| Compound | Space group | System | Method | Result |
|---|---|---|---|---|
| MgOs$_{5}$V$_{4}$ | P4/mmm | - | G0W0 from r2SCAN | hot-electron lifetime at 2 eV (G0W0) 3.0 fs; λ$_{IMFP}$ of electrons at an energy of 2 eV (G0W0) 0.7 nm; λ$_{IMFP}$ of electrons at an energy of 5 eV (G0W0) 1.2 nm; G0W0 hole lifetime at 2 eV 13.4 fs; hot-hole inelastic mean free path λ$_{h}$ at 2 eV from one-shot GW 4.98 nm |
| Y4Ir7Si6 | Im-3m | start: r²SCAN | G0W0 from r2SCAN | hot-electron lifetime at 2 eV (G0W0) 11.2 fs; λ$_{IMFP}$ of electrons at an energy of 2 eV (G0W0) 2.4 nm; G0W0 hole lifetime at 2 eV 6.9 fs; hot-hole inelastic mean free path λ$_{h}$ at 2 eV from one-shot GW 1.4 nm; λ$_{IMFP}$ of electrons at an energy of 5 eV (G0W0) 1.1 nm |
| Th4Si3S | I4/mmm | - | G0W0 from r2SCAN | hot-electron lifetime at 2 eV (G0W0) 8.8 fs; λ$_{IMFP}$ of electrons at an energy of 2 eV (G0W0) 1.5 nm; λ$_{IMFP}$ of electrons at an energy of 5 eV (G0W0) 0.3 nm; G0W0 hole lifetime at 2 eV 4.7 fs; hot-hole inelastic mean free path λ$_{h}$ at 2 eV from one-shot GW 1.73 nm |
| Hf$_{2}$ScSn | Cmcm | start: r²SCAN | G0W0 from r2SCAN | hot-electron lifetime at 2 eV (G0W0) 3.8 fs; λ$_{IMFP}$ of electrons at an energy of 2 eV (G0W0) 1.2 nm; G0W0 hole lifetime at 2 eV 3.5 fs; hot-hole inelastic mean free path λ$_{h}$ at 2 eV from one-shot GW 0.8 nm; λ$_{IMFP}$ of electrons at an energy of 5 eV (G0W0) 0.2 nm |
| MgTaN2 | R-3m | - | G0W0 from r2SCAN | hot-electron lifetime at 2 eV (G0W0) 2.2 fs; λ$_{IMFP}$ of electrons at an energy of 2 eV (G0W0) 1.64 nm; λ$_{IMFP}$ of electrons at an energy of 5 eV (G0W0) 1.3 nm |
| Nb$_{3}$Te | Pm$\bar{3}$n | - | G0W0 from r2SCAN | hot-electron lifetime at 2 eV (G0W0) 10.5 fs; λ$_{IMFP}$ of electrons at an energy of 2 eV (G0W0) 3.9 nm; λ$_{IMFP}$ of electrons at an energy of 5 eV (G0W0) 0.6 nm; G0W0 hole lifetime at 2 eV 8.1 fs; hot-hole inelastic mean free path λ$_{h}$ at 2 eV from one-shot GW 2.51 nm |
| platinum ditelluride | P$\bar{3}$m1 | - | G0W0 from r2SCAN | hot-electron lifetime at 2 eV (G0W0) 4.9 fs; λ$_{IMFP}$ of electrons at an energy of 2 eV (G0W0) 3.7 nm; λ$_{IMFP}$ of electrons at an energy of 5 eV (G0W0) 2.2 nm; G0W0 hole lifetime at 2 eV 10.3 fs; hot-hole inelastic mean free path λ$_{h}$ at 2 eV from one-shot GW 7.4 nm |
| Hf4BN3 | Pm-3m | - | G0W0 from r2SCAN | hot-electron lifetime at 2 eV (G0W0) 10.0 fs; λ$_{IMFP}$ of electrons at an energy of 2 eV (G0W0) 7.6 nm; λ$_{IMFP}$ of electrons at an energy of 5 eV (G0W0) 1.3 nm; G0W0 hole lifetime at 2 eV 13.1 fs; hot-hole inelastic mean free path λ$_{h}$ at 2 eV from one-shot GW 6.9 nm |
| Ti6N | P-31m | - | G0W0 from r2SCAN | hot-electron lifetime at 2 eV (G0W0) 3.3 fs; λ$_{IMFP}$ of electrons at an energy of 2 eV (G0W0) 0.8 nm; λ$_{IMFP}$ of electrons at an energy of 5 eV (G0W0) 0.3 nm; G0W0 hole lifetime at 2 eV 2.5 fs; hot-hole inelastic mean free path λ$_{h}$ at 2 eV from one-shot GW 0.6 nm |
| Mg$_{2}$NSc$_{6}$ | Fm$\bar{3}$m | - | G0W0 from r2SCAN | hot-electron lifetime at 2 eV (G0W0) 2.6 fs; λ$_{IMFP}$ of electrons at an energy of 2 eV (G0W0) 0.49 nm; λ$_{IMFP}$ of electrons at an energy of 5 eV (G0W0) 0.2 nm; G0W0 hole lifetime at 2 eV 1.7 fs; hot-hole inelastic mean free path λ$_{h}$ at 2 eV from one-shot GW 0.9 nm |
| CuIn$_{2}$Se$_{4}$ | I$\bar{4}$ | - | G0W0 from r2SCAN | hot-electron lifetime at 2 eV (G0W0) 12.1 fs; λ$_{IMFP}$ of electrons at an energy of 2 eV (G0W0) 5.0 nm; λ$_{IMFP}$ of electrons at an energy of 5 eV (G0W0) 1.1 nm; G0W0 hole lifetime at 2 eV 1.0 fs; hot-hole inelastic mean free path λ$_{h}$ at 2 eV from one-shot GW 0.167 nm |
| Co$_{8}$Ge | I4/mmm | - | G0W0 from r2SCAN | hot-electron lifetime at 2 eV (G0W0) 2.42 fs; λ$_{IMFP}$ of electrons at an energy of 2 eV (G0W0) 1.4 nm; λ$_{IMFP}$ of electrons at an energy of 5 eV (G0W0) 1.2 nm; G0W0 hole lifetime at 2 eV 4.5 fs; hot-hole inelastic mean free path λ$_{h}$ at 2 eV from one-shot GW 0.6 nm |
| Ti$_{3}$Tl | I4/mmm | - | G0W0 from r2SCAN | hot-electron lifetime at 2 eV (G0W0) 3.8 fs; λ$_{IMFP}$ of electrons at an energy of 2 eV (G0W0) 0.6 nm; λ$_{IMFP}$ of electrons at an energy of 5 eV (G0W0) 0.4 nm; G0W0 hole lifetime at 2 eV 3.0 fs; hot-hole inelastic mean free path λ$_{h}$ at 2 eV from one-shot GW 1.0 nm |
| CrB-type yttrium monosilicide | - | - | G0W0 from r2SCAN | hot-electron lifetime at 2 eV (G0W0) 6.4 fs; λ$_{IMFP}$ of electrons at an energy of 2 eV (G0W0) 4.1 nm; λ$_{IMFP}$ of electrons at an energy of 5 eV (G0W0) 0.9 nm; G0W0 hole lifetime at 2 eV 7.7 fs; hot-hole inelastic mean free path λ$_{h}$ at 2 eV from one-shot GW 1.9 nm |
| shandite-type Rh$_{3}$S$_{2}$Tl$_{2}$ | - | - | G0W0 from r2SCAN | hot-electron lifetime at 2 eV (G0W0) 4.3 fs; λ$_{IMFP}$ of electrons at an energy of 2 eV (G0W0) 2.5 nm; λ$_{IMFP}$ of electrons at an energy of 5 eV (G0W0) 1.3 nm; G0W0 hole lifetime at 2 eV 2.2 fs; hot-hole inelastic mean free path λ$_{h}$ at 2 eV from one-shot GW 0.49 nm |
| Hf$_{3}$N$_{4}$Zr | Pm$\bar{3}$m | - | G0W0 from r2SCAN | hot-electron lifetime at 2 eV (G0W0) 7.4 fs; λ$_{IMFP}$ of electrons at an energy of 2 eV (G0W0) 6.7 nm; λ$_{IMFP}$ of electrons at an energy of 5 eV (G0W0) 1.2 nm; G0W0 hole lifetime at 2 eV 6.8 fs; hot-hole inelastic mean free path λ$_{h}$ at 2 eV from one-shot GW 6.78 nm |
| Al$_{3}$Ge$_{3}$Y | P6$_{3}$/mmc | start: r²SCAN | G0W0 from r2SCAN | hot-electron lifetime at 2 eV (G0W0) 15.0 fs; λ$_{IMFP}$ of electrons at an energy of 2 eV (G0W0) 5.9 nm; G0W0 hole lifetime at 2 eV 11.2 fs; hot-hole inelastic mean free path λ$_{h}$ at 2 eV from one-shot GW 5.4 nm; λ$_{IMFP}$ of electrons at an energy of 5 eV (G0W0) 1.8 nm |
| tetragonal Mo5Si3 | I4/mcm | - | G0W0 from r2SCAN | hot-electron lifetime at 2 eV (G0W0) 5.9 fs; λ$_{IMFP}$ of electrons at an energy of 2 eV (G0W0) 1.6 nm; λ$_{IMFP}$ of electrons at an energy of 5 eV (G0W0) 0.6 nm; G0W0 hole lifetime at 2 eV 7.5 fs; hot-hole inelastic mean free path λ$_{h}$ at 2 eV from one-shot GW 1.7 nm |
| ZrTaC2 | R-3m | - | G0W0 from r2SCAN | hot-electron lifetime at 2 eV (G0W0) 10.5 fs; λ$_{IMFP}$ of electrons at an energy of 2 eV (G0W0) 7.9 nm; λ$_{IMFP}$ of electrons at an energy of 5 eV (G0W0) 1.3 nm; G0W0 hole lifetime at 2 eV 16.9 fs; hot-hole inelastic mean free path λ$_{h}$ at 2 eV from one-shot GW 12.5 nm |
| GeNi$_{4}$Si$_{3}$ | P2$_{1}$/m | - | G0W0 from r2SCAN | hot-electron lifetime at 2 eV (G0W0) 8.8 fs; λ$_{IMFP}$ of electrons at an energy of 2 eV (G0W0) 6.1 nm; λ$_{IMFP}$ of electrons at an energy of 5 eV (G0W0) 1.84 nm; G0W0 hole lifetime at 2 eV 10.9 fs; hot-hole inelastic mean free path λ$_{h}$ at 2 eV from one-shot GW 1.3 nm |
| Ti3Ag | P4/nmm | - | G0W0 from r2SCAN | hot-electron lifetime at 2 eV (G0W0) 3.29 fs; λ$_{IMFP}$ of electrons at an energy of 2 eV (G0W0) 0.9 nm; λ$_{IMFP}$ of electrons at an energy of 5 eV (G0W0) 0.5 nm; G0W0 hole lifetime at 2 eV 2.3 fs; hot-hole inelastic mean free path λ$_{h}$ at 2 eV from one-shot GW 0.8 nm |
| B$_{2}$Mo$_{2}$Ta | P4/mbm | - | G0W0 from r2SCAN | hot-electron lifetime at 2 eV (G0W0) 8.2 fs; λ$_{IMFP}$ of electrons at an energy of 2 eV (G0W0) 2.5 nm; λ$_{IMFP}$ of electrons at an energy of 5 eV (G0W0) 0.9 nm; G0W0 hole lifetime at 2 eV 12.6 fs; hot-hole inelastic mean free path λ$_{h}$ at 2 eV from one-shot GW 5.3 nm |
| Bi$_{2}$Ca$_{5}$Sb$_{2}$ | Cmce | - | G0W0 from r2SCAN | hot-electron lifetime at 2 eV (G0W0) 9.1 fs; λ$_{IMFP}$ of electrons at an energy of 2 eV (G0W0) 1.65 nm; λ$_{IMFP}$ of electrons at an energy of 5 eV (G0W0) 0.4 nm; G0W0 hole lifetime at 2 eV 3.8 fs; hot-hole inelastic mean free path λ$_{h}$ at 2 eV from one-shot GW 0.9 nm |
| filled skutterudite BaOs$_{4}$Sb$_{12}$ | - | - | G0W0 from r2SCAN | hot-electron lifetime at 2 eV (G0W0) 15.6 fs; λ$_{IMFP}$ of electrons at an energy of 2 eV (G0W0) 3.4 nm; λ$_{IMFP}$ of electrons at an energy of 5 eV (G0W0) 1.9 nm; G0W0 hole lifetime at 2 eV 3.7 fs; hot-hole inelastic mean free path λ$_{h}$ at 2 eV from one-shot GW 1.1 nm |
| CNY$_{4}$ | Imma | - | G0W0 from r2SCAN | hot-electron lifetime at 2 eV (G0W0) 2.2 fs; λ$_{IMFP}$ of electrons at an energy of 2 eV (G0W0) 0.7 nm; λ$_{IMFP}$ of electrons at an energy of 5 eV (G0W0) 0.3 nm; G0W0 hole lifetime at 2 eV 4.5 fs; hot-hole inelastic mean free path λ$_{h}$ at 2 eV from one-shot GW 0.7 nm |
| ScMo | P4/nmm | - | G0W0 from r2SCAN | hot-electron lifetime at 2 eV (G0W0) 5.5 fs; λ$_{IMFP}$ of electrons at an energy of 2 eV (G0W0) 1.5 nm; λ$_{IMFP}$ of electrons at an energy of 5 eV (G0W0) 0.4 nm; G0W0 hole lifetime at 2 eV 3.9 fs; hot-hole inelastic mean free path λ$_{h}$ at 2 eV from one-shot GW 0.9 nm |
| MnCoGa | P3m1 | start: r²SCAN | G0W0 from r2SCAN | hot-electron lifetime at 2 eV (G0W0) 4.3 fs; λ$_{IMFP}$ of electrons at an energy of 2 eV (G0W0) 0.9 nm; G0W0 hole lifetime at 2 eV 4.3 fs; hot-hole inelastic mean free path λ$_{h}$ at 2 eV from one-shot GW 0.5 nm; λ$_{IMFP}$ of electrons at an energy of 5 eV (G0W0) 1.0 nm; ratio of majority-spin to minority-spin electron inelastic mean free paths at 2 eV (G0W0) 0.87 |
| Ga$_{3}$In$_{2}$ | R$\bar{3}$m | - | G0W0 from r2SCAN | hot-electron lifetime at 2 eV (G0W0) 13.2 fs; λ$_{IMFP}$ of electrons at an energy of 2 eV (G0W0) 13.6 nm; λ$_{IMFP}$ of electrons at an energy of 5 eV (G0W0) 2.77 nm; G0W0 hole lifetime at 2 eV 10.0 fs; hot-hole inelastic mean free path λ$_{h}$ at 2 eV from one-shot GW 10.6 nm |
| GeTa$_{2}$V$_{3}$ | P6$_{3}$/mmc | - | G0W0 from r2SCAN | hot-electron lifetime at 2 eV (G0W0) 7.1 fs; λ$_{IMFP}$ of electrons at an energy of 2 eV (G0W0) 1.5 nm; λ$_{IMFP}$ of electrons at an energy of 5 eV (G0W0) 0.4 nm; G0W0 hole lifetime at 2 eV 3.0 fs; hot-hole inelastic mean free path λ$_{h}$ at 2 eV from one-shot GW 0.6 nm |
| ScSnZr | P6$_{3}$/mmc | start: r²SCAN | G0W0 from r2SCAN | hot-electron lifetime at 2 eV (G0W0) 4.6 fs; λ$_{IMFP}$ of electrons at an energy of 2 eV (G0W0) 1.2 nm; G0W0 hole lifetime at 2 eV 4.2 fs; hot-hole inelastic mean free path λ$_{h}$ at 2 eV from one-shot GW 1.2 nm; λ$_{IMFP}$ of electrons at an energy of 5 eV (G0W0) 0.3 nm |
| LuCuIn | P-62m | - | G0W0 from r2SCAN | hot-electron lifetime at 2 eV (G0W0) 7.7 fs; λ$_{IMFP}$ of electrons at an energy of 2 eV (G0W0) 2.29 nm; λ$_{IMFP}$ of electrons at an energy of 5 eV (G0W0) 0.6 nm; G0W0 hole lifetime at 2 eV 5.9 fs; hot-hole inelastic mean free path λ$_{h}$ at 2 eV from one-shot GW 3.4 nm |
| Li4SrPt | Pmma | - | G0W0 from r2SCAN | hot-electron lifetime at 2 eV (G0W0) 2.84 fs; λ$_{IMFP}$ of electrons at an energy of 2 eV (G0W0) 1.2 nm; λ$_{IMFP}$ of electrons at an energy of 5 eV (G0W0) 0.3 nm; G0W0 hole lifetime at 2 eV 6.3 fs; hot-hole inelastic mean free path λ$_{h}$ at 2 eV from one-shot GW 1.3 nm |